Simulation summary

ScRhCuAl (space group F-43m, No. 216) by r²SCAN => volume per atom 15 A^3/atom
Mg3Zn3Se5O (space group R32, No. 155) by PBEsol+D3 => volume per atom 21 A^3/atom